DFT results

We ran rev-vdW-DF2 on Ru(CH₂CHCHCHCHCH)(CO)₃ (with cyclic CH₂CHCHCHCHCH) adsorbed on the Ru(101̄1) slab (remark: some starts fell apart, so it may be short-lived) and found that its q_Bader(ads) is -1.27 e, its work function change upon adsorption at one adsorbate per 1.59 nm² is -0.34 eV and its highest harmonic vibrational frequency of the adsorbate is 3076 cm-1.
We ran ωB97X-D3(BJ) on the first-order saddle point on the gas-phase ligand-exchange pathway from PtF₆ + AlCl₃ to PtClF₅ + AlCl₂F (on the triplet surface) and found that its bond-breaking Pt···F distance is 2.19 Å, its Mayer bond order (MBO) of the Pt–F bond being broken is 0.26, its bond-breaking Al···Cl distance is 3.41 Å, its Mayer bond order (MBO) of the Al–Cl bond being broken is 0.03, its r_Pt–Cl (forming bond) is 2.87 Å and its Mayer bond order of the forming Pt-Cl bond is 0.38.
When the saddle point for the gas-phase MoOF₄ + HI → Mo(OH)F₄I addition (singlet reaction channel) is calculated with ωB97X-D3(BJ), the magnitude of the imaginary vibrational frequency is 1419 cm-1 and the sum of Hirshfeld charges on the atoms of the first reactant is -0.07 e.
When Mn on Si's site in diamond cubic Si [Fd-3m] (net spin 4 μB at charge -1 and 5 μB at charge -2) is calculated with DD-r2SCAN (remark: such values missed their lab check), the emission linewidth at 0 K for hole capture by the -2 charge state is 0.10 eV.
We ran DFT-r2SCAN on interstitial F at the coincidence interface of Si-terminated CoSi2(111) with Ru(0001) (one solute atom per 0.86 nm², matched at 7:13 surface cells, rotated by 5.2°, Ru strained by 2% and 2%) (remark: not checked against measurements; an idealized interface, with no sites tried inside the Ru; the conductor would break within itself first) and found that its bulk-to-free-surface segregation energy of an interstitial solute, bulk CoSi₂ to CoSi₂ fracture surface (negative ⇒ segregation favoured) is -4.37 eV.
When the second intermediate in the aqueous cleavage of the Si-N bond of Si(NH2)3-N(SiH3)2 (a cluster model of silicon nitride) by acid hydrolysis with H3O⁺ (3 further explicit waters, etchant at 1 mol/L, associative path; at this point: adduct) is calculated with B3LYP-D4/C-PCM, the distance between the central Si and the leaving N is 1.757 Å, the new Si–O bond length is 1.648 Å and the angle of the new bond relative to the bond to the leaving group is 115 degrees.
We ran RPBE//r2SCAN+rVV10 on the etch step (*Si)GeF3 + HF(g) → *SiH + GeF4(g) (HF breaking the last Ge-Si back bond; once the site has reacted with 2 F2) on Si₀.₅Ge₀.₅(100)-(2×1) slab with every dimer atom bonded to a single F (one Ge at the site coordinated before the step to F at 1.70, 1.74 and 1.75 Å and Si at 2.38 Å, 1.22 nm² simulation cell) (remark: r2SCAN+rVV10 missed its lab check on barriers; one random arrangement of the alloy) and found that its activation energy from the adsorbed state is 1.93 eV, its ETS − E_separated reactants is 2.03 eV, its ETS − E_products(ads) is 2.54 eV and its overall activation barrier including product desorption (maximum energy increase from any state to a subsequent one) is 2.03 eV.
We ran r2SCAN+rVV10 on an m-HfO₂ (1̄01) slab in vacuum (P21/c, 8 cation layers) (2 H₂O(ads) per side per cell, cell area 35 Å²) (remark: not checked against measurements) and found that its interlayer spacing between cation layers 1 and 2 (numbered from the surface, averaged over both faces) is 1.890 Å, its interlayer spacing between cation layers 2 and 3 (numbered from the surface, averaged over both faces) is 2.006 Å, its interlayer spacing between cation layers 3 and 4 (numbered from the surface, averaged over both faces) is 1.972 Å and its interlayer spacing between cation layers 4 and 5 (numbered from the surface, averaged over both faces) is 1.969 Å.
When indium phosphide (InP) [F4̄3m] (tensile axis ∥ [211], all other σij = 0) is calculated with DFT-PBEsol, the true stress at 15% tensile strain is 11.2 GPa, the true stress at 17.5% tensile strain is 12.1 GPa, the true stress at 20% tensile strain is 12.5 GPa, the true stress at 22.5% tensile strain is 12.5 GPa and the true stress at 25% tensile strain is 11.2 GPa.
We ran r2SCAN with HSE06 band edges on a Si interstitial defect in cubic diamond (carbon) (best-case growth conditions for incorporation, μ_Si = -0.7 eV with the elemental standard state as zero) (remark: a lower state may be missing; not checked against measurements) and found that its defect formation energy of the +1 charge state for EF at the valence band edge is 15.46 eV and its defect formation energy of the -1 charge state for EF at the valence band edge is 19.82 eV.
We ran PBE0-D3(BJ)//ωB97X-D3(BJ) on gaseous SiBr3I (name: tribromoiodosilane) (remark: not checked against measurements) and found that its EA (vertical) is 0.47 eV, its adiabatic electron affinity (EA_a) is 1.54 eV and its anion vertical electron detachment energy (VEDE) is 2.86 eV.
When the reaction Al(C2H5)2(Cp)* → Al(C2H5)2* + (Cp)* on Al/Ir-terminated IrAl(110) is calculated with rev-vdW-DF2, the r(Al···C) of the scissile bond in the transition structure is 3.39 Å, the magnitude of the imaginary frequency at the transition state in the rigid-slab approximation is 119 cm-1, the q_Bader(ads) at the TS is 0.08 e and the ZPE correction to the forward barrier is -0.06 eV.
We ran r2SCAN on HSE06 geometries on a Cr atom occupying a Si lattice site in beta-silicon nitride (charge +1, spin 1/2, about Cs symmetry, nucleus: Si with 4 N at 1.72 to 1.77 Å, 3.06 Å from the atom with the most spin) (remark: the isotropic part lacks core polarization) and found that its ²⁹Si isotropic hf coupling (Axx + Ayy + Azz)/3 is -12.7 MHz and its axial spin-dipolar term b of the ²⁹Si A-tensor (A∥ = a_iso + 2b) is -1.40 MHz.
We ran r2SCAN on r2SCAN+rVV10 geometries on an m-Hf₀.₅Zr₀.₅O₂ (010) slab in vacuum (P21/c, 6 cation layers) (alternating Hf and Zr planes, 2 H₂O adsorbed per 27 Å² cell on each surface) (remark: not checked against measurements; sensitive to the arrangement of H) and found that its abs. face-to-face vacuum-level offset is 0.02 eV.
When (cyclopentadienyl)tris(dimethylamido)hafnium adsorbed on a full inhibitor layer of pivalic acid (bound by tBuCOOH + OH* → C5H9O2* + H2O; 2.8 per nm²), less one molecule per cell, on non-crystalline SiO₂ with 4.1 surface OH groups per square nanometer (simulation cell cross-section 1.45 nm²) is calculated with transition-state theory on HSE06-D3(BJ)//r2SCAN+rVV10 (remark: not checked against measurements; one patch of a glass that a learned potential made; the slab has a lower form; with estimated vibrations), the kB T² d ln k_des/dT for molecular desorption at 250 °C is 0.95 eV, the log10 of the molecular desorption rate constant in s⁻¹ at 150 °C is 7.7, the log10 of the molecular desorption rate constant in s⁻¹ at 250 °C is 9.9 and the log10 of the molecular desorption rate constant in s⁻¹ at 350 °C is 11.4.
When a cluster of 3 Al atoms on a 4H-SiC(0001) surface whose top-layer Si atoms are each terminated by a single H (no chemical reaction with the support) is calculated with r2SCAN+rVV10 (remark: this method missed its lab check; the flat form isn't level), the energy of the heaped or upright form less the flat-lying form is -0.02 eV.